With hybrid DFT (HSE06), we obtain for the (11-20) surface of CdHgTe2 (R3m) (6.9 Å film) an electron affinity (EA) of 3.74 eV.
With DFT (PBE), we obtain for AlBN$_{2}$(11$\bar{2}$0) surface (R3m) (5.7 Å slab) an electron affinity (EA) of 2.82 eV.